Simulation summary

formula; theory; Hirshfeld charge on the Ta in the first reactant [e]; Si-Si distance (reacting bond in the second reactant) [Å]; Si-Si Mayer bond order (reacting bond in the second reactant); Hirshfeld charge on the Si at the reaction site in the second reactant [e]
gas-phase reaction Ta((CH3)3CN)(N(CH3)2)3 + Si2H6 → Ta(SiH3NC(CH3)3)(N(CH3)2)3(SiH3); ωB97X-D3(BJ); 0.67; 2.33; 0.95; 0.2